DFT results

| crystal | space group | case | theory | remark | result |
|---|---|---|---|---|---|
| Cs2 Hg1 Pb1 S4 | C2, No. 5 | - | PBEsol | doubtful: two programs disagree under PBEsol | hole effective mass (harmonic mean over directions) 1.551 m₀ |
| Co1 Cr1 Cu2 O4 | C2/m, No. 12 | -1.2% (001) biaxial strain | HISS | - | maximum local spin moment 2.576 μB; energy difference ΔE with respect to the unstrained lattice 3.217 meV atom⁻¹; average in-plane stress (tensile positive) -4.236 GPa |
| As1 Bi2 Sb1 Tl4 | I-4, No. 82 | - | MACE-MPA-0 (machine-learned potential) | - | bulk modulus B 30 GPa |
| Cd1 Ge2 P4 Pb1 | I-4, No. 82 | - | PET-OMAD-S (machine-learned potential) | - | highest Gamma-point phonon wavenumber of the calculated cell 359.8 1/cm |
| Nb1 O4 Y1 | C2/m, No. 12 | - | HSE06 | doubtful: two programs disagree under PBEsol | shortest interatomic distance involving Nb 1.799 Å |
| chalcopyrite CuAlSe2 | I-42d, No. 122 | uniaxial strain ε = +2.25% along [110] | LDA | - | energy difference ΔE with respect to the unstrained lattice 2.741 meV atom⁻¹; uniaxial normal stress (compression negative) 1.877 GPa |
| Br6 Cd1 Ti1 | R-3, No. 148 | - | BEEF-vdW | - | Debye temperature from elastic constants 165.2 K |
| Hf2 Nb1 Sb1 | P4/mmm, No. 123 | - | PBEsol | - | DOS near E_F (about ±0.2 eV) 0.614 states/eV per atom; average Fermi velocity 4.377 10⁵ m/s; Voigt–Reuss–Hill shear modulus 73.34 GPa; Young's modulus (Voigt–Reuss–Hill average) 186.7 GPa; C11 213.2 GPa; C12 113.8 GPa |
| Ag1 Bi1 F4 | P4/mmm, No. 123 | - | r2SCAN | - | conduction-band effective mass 0.50 m₀ |
| Bi1 Sb3 Sc4 Te4 | I4mm, No. 107 | - | optB88-vdW | - | calculated band gap 0.00 eV |
| Ag3 Ru3 W2 | Amm2, No. 38 | keeping the W2Ru3Ir3 lattice | PBEsol | - | intrinsic resistivity at 300 K 37.7 μΩ·cm |
| In2 S2 Se2 Zn1 | C2, No. 5 | - | PBEsol | without LO-TO splitting | top zone-centre optical mode 308 1/cm |
| YZnSbO | P4/nmm | - | HSE06 | - | conduction-band effective mass 1.03 m₀ |
| Cl1 F2 K1 | P6_3/mmc, No. 194 | - | HSE06 | - | calculated density 2.000 g/cc; average nearest-neighbor distance 2.062 Å; lattice constant a 4.317 Å; unit-cell parameter c 11.58 Å; mean K-site bond distance (CN = 6) 2.703 Å |
| Hf3 S2 Se2 Te2 | P3m1, No. 156 | - | vdW-DF3-opt1 | - | formation energy per atom -1.30 eV atom⁻¹ |
| C5 Si2 Ti1 W2 | P3m1, No. 156 | - | SCAN+rVV10 | - | calculated band gap 0.00 eV |